Computed values

Task: estimate the PBE+D3(BJ) result for a film, in (0001) orientation, of SiO₂ (approximately 7 Å thick, with S on the outermost O sites).
Answer: theoretical smallest direct gap 2.934 eV

Q: What does LDA give for the (110) surface plane of B2 AlCo (Pm-3m, cubic) (5.9 Å thin film)?
A: The surface energy is 2.58 J/m2.

Q: What does PBE give for the (11-20) surface plane of ordered In₀.₅Al₀.₅Bi (R-3m, rhombohedral) (4.3 Å thin film)?
A: The mean distance to the nearest neighbour is 2.834 Å, the distance between the film's outermost nuclei is 3.474 Å and the shortest distance between two atoms is 2.831 Å.

Task: estimate the PBE result for Ag substituting for Au in Au (Fm-3m) (1 in 27) (remark: doubtful).
Answer: density of states within about 0.4 eV of the Fermi level 0.340 states/eV per atom

Q: What does PBEsol give for Ti3V2Si3 (P63/mcm)?
A: The lattice constant a is 7.273 Å and the lattice constant c is 4.891 Å.

Task: estimate the SevenNet-0 (machine-learned potential) result for a neutral O vacancy defect (6-fold site) in Al₂YLaO₆ (R32, rhombohedral) (40-atom supercell, elemental reference states).
Answer: defect formation energy 7.45 eV

Task: estimate the MACE-MPA-0+D3(BJ) (machine-learned potential) result for ordered Sc₀.₅In₀.₅N (P3m1, trigonal).
Answer: energy of formation -0.90 eV/atom

Task: estimate the r2SCAN result for the (110) surface plane of SnMgNi₂ (Fm-3m, cubic) (10.8 Å thin film).
Answer: work function 4.21 eV

Q: What does SevenNet-l3i5+D3(BJ) (machine-learned potential) give for ZnNaP (P4/nmm, tetragonal)?
A: The volume is 18.1 Å³/atom.

Q: What does PBE give for the (001) surface of Cs2CdF4 (I4/mmm) (14.9 Å film)?
A: The electron affinity is 1.50 eV.

Q: What does PBE give for the (110) surface plane of rock-salt InN (10.0 Å thin film)?
A: The surface energy is 1.39 J/m2.

Q: What does PBE+D3(BJ) give for a neutral Si interstitial in SiP2 (Pbam) (48-atom cell, P-rich) (remark: doubtful)?
A: The defect formation energy is 2.63 eV.